Crystal; System; Functional; Remark; d-orbital spin population in the atom's PAW sphere [electrons]
rutile (O₂Ti); missing Ti atom (V_Ti), charge -1, spin 1/2, about C1 symmetry, nucleus: Ti with 6 O at 1.80 to 2.37 Å, 3.23 Å from the atom with the most spin; HSE06; "this charge is never the stable one; the state is in doubt"; -0.002